Simulation summary

Formula  Symmetry  Functional  Formation energy [eV/atom]
Li3AlCl6  R3  r²SCAN+rVV10  -2.00
Zr2CN  P4/mmm  r²SCAN+rVV10  -1.58